Compound; Space group; Theory; Atomic volume [A^3/atom]
IrRbCsCl4Br2; I-4m2; GAM; 32